First-principles data

optB88-vdW//rev-vdW-DF2 run on MoF6(ads) → MoF5(ads) + F(ads) on Mo(110) at a Si precoverage of 10.7 nm⁻², slab area 1.12 × 10⁻¹⁴ cm² per cell (remark: the same calculation in rev-vdW-DF2 missed its lab check on clean surfaces' barriers; the surface itself rearranges; only an estimate, as no saddle converged; the clean surface's value is doubtful; further bonds break past the saddle) finished: transition-state destabilisation relative to the clean surface, both energies referenced to the gas (positive = less stable) = 0.22 eV